Calculated properties

formula  symmetry  case  functional  remark  result
bond scission in AlH(CH₃)₂* to give AlH(CH₃)* and CH₃* on the IrAl(110) slab terminated by Al and Ir and precovered with iridium at 15.6 atoms/nm²  -  periodic surface cell of 1.02 square nanometres  r²SCAN+rVV10//rev-vdW-DF2  this method puts whole depositions too far uphill; a bond is so stretched that an adsorbate may be little more than its pieces; a pose with a barely broken bond is lower; an adsorbed state may be short-lived; it may split as it lands  energy change of the surface reaction, each species adsorbed on its own -0.68 eV
SiTa₂  I4/mcm  free-standing 0.29 nm thick (110) film, 3 atomic layers thick, terminated on each side by Ta 0.75 Å above the next Si plane before relaxation, current in the [001] direction at 300 K  DFT-r2SCAN  not checked against measurements; the relaxation wasn't fully converged; magnetic here, unlike the bulk, perhaps spuriously; functionals differ widely on its moments  ballistic conductance per unit width at E − EF = -0.2 eV 3.83 G₀/nm; ballistic conductance per unit width at E − EF = -0.1 eV 3.60 G₀/nm; ballistic conductance per unit width at E − EF = +0.1 eV 3.27 G₀/nm; ballistic conductance per unit width at E − EF = +0.2 eV 3.65 G₀/nm
Si₃N₄ on polar GaN surfaces  -  N atom (bonded to 2 Si at 1.63 to 1.65 Å with an angle of 118°; 2.8 Å from the defect's centre; 3.5 Å into the amorphous Si3N4 from the interface at the Ga face (0001) of GaN) at an N vacancy (charge 0; spin moment 1 μB; 5.1 Å into the amorphous Si3N4 from the interface at the Ga face (0001) of GaN) in a stack  PBEsol ΔSCF on HSE06 geometries  atoms' shifts narrowly missed their lab check; one small model of the interface; includes a wider rearrangement of the stack; atoms move off their sites; a lower structure may be missing; includes this model's interface dipole  initial-state (IS) core-level shift ΔEIS of N 1s, with the mean binding energy inside the defect-free GaN taken as zero -2.34 eV; screening contribution to the N 1s core-level shift, referenced to the average inside the GaN without the defect 0.56 eV
alpha-Al₂O₃  R3̄c  Y_Al-C_O associate, most stable configuration of each charge state  DFT-r2SCAN  not checked against measurements  defect relaxation volume for q = 0 18.2 Å3
Al₃Hf  I4/mmm  free-standing 1.17 nm thick (112) film, D0₂₂ structure, 5 atomic layers, 300 K, current along [11̄0]  PBEsol + non-self-consistent spin-orbit coupling on rescaled r²SCAN geometries  not checked against measurements  ballistic Landauer conductance per width 5.10 G₀/nm; area-normalized ballistic conductance 0.337 ×10¹⁵ S/m²; ballistic conductance per unit area relative to bulk 0.738; relative conductivity σ/σ_bulk (constant-τ approximation, same τ for both) 0.429
amorphous Ga-Zn-O with Ga:Zn = 2:1  -  Zn atom (bonded to 4 O at 1.92 to 1.96 Å), defect-free quenched configuration #5  r²SCAN with semicore states  such values missed their lab check; a learned potential made the glass  nuclear quadrupole coupling constant C_Q of ⁶⁷Zn -6.4 MHz
surface reaction CHCHCHCHCC(ads) + O(ads) → CCHCHCHCC(ads) + OH(ads) on Rh(100)  -  -  harmonic transition-state theory on optB88-vdW//rev-vdW-DF2  the same calculation in rev-vdW-DF2 missed its lab check on barriers  log10 of the forward rate constant in site⁻¹ s⁻¹ at 200 °C and unit coverages 3.7; log10 of the forward rate constant in site⁻¹ s⁻¹ at 300 °C and unit coverages 5.2; log10 of the forward rate constant in site⁻¹ s⁻¹ at 400 °C and unit coverages 6.3; log10 of the backward rate constant in site⁻¹ s⁻¹ at 300 °C and unit coverages 3.4
Al-terminated NiAl(100) slab with Ir substituted at one Al site 2.9 Å below the surface  -  -  r²SCAN+rVV10 on rescaled rev-vdW-DF2 geometries  the same calculation in rev-vdW-DF2 missed its lab check on pure metals; the clean slab may be magnetic  E_sub (Ir replacing Al, solid Ir and Al as references) 0.88 eV
pristine TiN(100)  -  ordered monolayer of the carboxylic acid C12H25NO2 (R-COOH → RCOO* + ½ H2, R = 11-aminoundecyl), 3.2 molecules/nm², 2 per cell  optB88-vdW on rev-vdW-DF2 geometries  not checked against measurements  ΔE_rxn per molecule (vs uncoated surface + gas, negative if favourable) -3.71 eV
β-Ga₂O₃(010), bare and reconstructed  -  recoil ejection of O from the surface, 50° off-normal (outward) kick at a random open azimuth to the topmost O with 2 O-Ga bonds to the surface, 9.368 eV, one trajectory, 1.37 nm² cell, 0 K  r²SCAN molecular dynamics  -  restoring force on the oxygen atom at t = 7.97 fs 1.66 eV/Å; restoring force on the oxygen atom at t = 17.2 fs 1.89 eV/Å; restoring force on the oxygen atom at t = 27.83 fs 1.83 eV/Å; restoring force on the oxygen atom at t = 43.35 fs 0.92 eV/Å; restoring force on the oxygen atom at t = 66.94 fs 0.27 eV/Å
Cl-terminated Si(100)-(2×1) (one Cl per dimer atom)  -  O atom (in C4H12O4Ti; bonded to C and Ti; O-C 1.40 Å, O-Ti 1.77 Å) of reacted Ti(OMe)4 (turned into C4H12ClO4Ti (with Cl from the slab, on Si)), surface coverage 0.85 nm⁻²  r²SCAN ΔSCF on r²SCAN+rVV10 geometries  not checked against measurements; other products may be lower  core-level O 1s binding-energy shift (relative to O bonded to C and Ti in gaseous Ti(OMe)4) 0.16 eV; initial-state part of the O 1s shift (relative to O bonded to C and Ti in gaseous Ti(OMe)4) 1.64 eV; final-state (screening) part of the O 1s shift (relative to O bonded to C and Ti in gaseous Ti(OMe)4) -1.48 eV
a-GeSe  -  reaction Ge-Se + H2 → Ge-H + H-Se of one molecule with one Ge-Se bond, at a typical Ge–Se–Ge linkage of 109°, breaking bond 2.52 Å, target Ge bonded to 3 Se, leaving Se to 2 Ge  transition-state theory on r²SCAN+rVV10  not checked against measurements; a learned potential made the glass; the attacked bond doesn't fully break; no tunnelling or back reaction  log10(A/s⁻¹) at 25 °C (ZPE term included in A) 13.9; log10(k/s⁻¹) at 400 °C, with the molecule already next to the bond 2.4; log10(A/s⁻¹) at 400 °C (ZPE term included in A) 13.2; log10(k/s⁻¹) at 900 °C, with the molecule already next to the bond 6.7; log10(A/s⁻¹) at 900 °C (ZPE term included in A) 12.9
MoO2Cl2 adsorbed on fluorinated MgO(111), with 13.1 bridging F per nm²  -  coverage 1.09 per nm², intact  RPBE-D3//r²SCAN+rVV10  not checked against measurements  adsorption energy E_ads (negative = exothermic) -0.47 eV
AuAl2  Fm-3m  Ru migration by the vacancy mechanism, on Al's site, paired with a vacancy of Al  PBEsol on r²SCAN geometries  the same calculation in r2SCAN missed its lab check; an upper bound  extrinsic diffusion activation energy (fixed vacancy concentration) 0.71 eV
S₃SeZn₄  P4̄3m  N_Se defect, ordered phase of the alloy  DFT-HSE06  a lower state may be missing; a charge may not be stable; a further charge may be stable; not checked against measurements  maximum stable charge state 1 e
Ge  -  N_Ge-Ga_Ge associate, most stable configuration of each charge state  DFT-r2SCAN  -  defect relaxation volume for q = 0 -25.7 Å3; rate of change of formation energy with (001) in-plane biaxial tensile strain at charge 0 150 meV/%; rate of change of the formation energy with uniaxial-stress tensile strain along [110], q = 0, lowest value over orientations 73 meV/%; highest slope of formation energy vs. tensile strain among defect orientations, uniaxial stress along [110], charge 0 74 meV/%